Computed values

| compound | theory | γ_surf [J/m²] | potential at the clearing threshold [eV] | phase-boundary distance [eV] |
|---|---|---|---|---|
| As in Si(001) at −3% strain under Sb at Δμ = −0.28 eV | VASP (PBE) | 0.649 | -0.811 | 0.53 |